Formula  Symmetry  Case  Theory  Remark  Result  measured
TiZrSrBaO₆  No. 216  -  PBEsol  -  isotropic shear modulus μ (Hill approximation) 101.3 GPa; isotropic Young's modulus in the Voigt–Reuss–Hill (VRH) scheme 254.2 GPa; isotropic Poisson ratio (VRH) 0.255; polycrystalline longitudinal sound velocity 7.314 km/s; polycrystalline transverse sound velocity 4.196 km/s; elastic-constant Debye temperature T_D 586.1 K  -
ZrAs₂  No. 62  (010)-oriented surface, 7.3 Å thick film  PET-MAD-S 1.6 (machine-learned potential)  -  surface formation energy 1.17 J m-2  -
Ge₃Si₅  No. 1  Ga-for-Ge substitution (site 1 of 3), 1 out of 12  RPBE  doubtful: it includes the strain energy of another functional's geometry  substitutional energy 0.44 eV  -
Sn₄Cu₃Au  No. 164  Ge-for-Sn substitution (next to 3 Au and 3 Cu), dopant: Ge, 6.25%  PBEsol  -  average DOS within approximately ±0.4 eV of the Fermi level 0.311 states/eV per atom  -
MoW₂Nb₂  No. 139  -  PBEsol  doubtful: it includes the strain energy of another functional's geometry  E_form -0.09 eV per atom  -
Ti₂HfN₃  No. 10  -  PBE  -  average DOS within approximately ±0.4 eV of the Fermi level 0.411 states/eV per atom  -
MnP-type WP  -  (100)-oriented surface, 11.4 Å thick film  PET-OMat-S (machine-learned potential)  -  surface formation energy 2.13 J m-2  -
Pt₃S₂Se₄  No. 156  neutral S vacancy (site 1 of 2), 36-atom supercell, referenced to the pure elements  rev-vdW-DF2  -  E_f 1.87 eV  -
Zn₂CdMgO₄  No. 6  P-for-O substitution (next to 1 Cd, 2 Mg and 1 Zn), 1 out of 16  AM05  -  computed largest E_g near the Fermi energy 0.314 eV; computed HOMO-LUMO energy gap ΔE_HL 0.000 eV  -
WMo3Te3S2Se3  Pm  -  HSE06@PBE  -  computed energy gap 1.12 eV  -
Al₂RhRu  No. 123  (110)-oriented surface, 6.3 Å thick film  r2SCAN  -  surface formation energy 2.38 J m-2  -
cristobalite-type GeO₂  No. 92  (001)-oriented surface, 5.4 Å thick film  PBE0@PBE  -  ionization potential (IP) 9.90 eV  -
Cd  No. 139  (001)-oriented surface, 13.0 Å thick film  PBEsol  -  computed energy gap 0.00 eV  bulk Cd (phase not stated): band gap = 0 eV (metallic, no gap)
Fe2CoNi3O8  R-3m  -  PET-OMat-S (machine-learned potential)  -  elastic-constant Debye temperature T_D 540.5 K  -
CdAuLi₂  No. 225  neutral Cd vacancy, 32-atom simulation cell  r2SCAN  -  mean outward relaxation of the nearest neighbours around the defect -0.211 Å; greatest distance moved by any host atom 0.211 Å  -
rock-salt GeC  Fm-3m  (001) surface, 8.7 Å film  PBEsol  -  average nearest-neighbor distance ⟨d_NN⟩ 2.116 Å; distance between the top and bottom atomic planes of the slab 6.417 Å; shortest nearest-neighbor distance 2.114 Å  -
WMoGeSi3  Amm2  (010) surface, 9.1 Å film  PBEsol  -  average DOS within approximately ±0.2 eV of the Fermi level 0.477 states/eV per atom  -
GeSi₂N₄  No. 160  neutral Si on the Ge site (6-fold site), 28-atom simulation cell  PBE  -  computed largest E_g near the Fermi energy 2.880 eV; computed HOMO-LUMO energy gap ΔE_HL 2.880 eV  -
NiPtMo  No. 44  (100)-oriented surface, 5.4 Å thick film  LDA  doubtful: it includes the strain energy of another functional's geometry  surface formation energy 3.01 J m-2  -
HgMgSeTe  No. 160  (112̄0)-oriented surface, 11.1 Å thick film  PBE  -  ionization potential (IP) 5.36 eV  -
TiNiSi2  Pmn21  (100) surface, 5.7 Å film  vdW-DF2  -  average DOS within approximately ±0.2 eV of the Fermi level 0.731 states/eV per atom  -
Ba2SnTiO6  Fm-3m  Hf substituting for Sn, 1 in 4  PBEsol  doubtful: it includes the strain energy of another functional's geometry  substitutional energy -6.28 eV  -
ZnK₄As₂  No. 166  -  r2SCAN  -  computed energy gap 1.13 eV  -
AlInO₃  No. 161  -  HSE06@PBE  -  computed energy gap 4.03 eV  -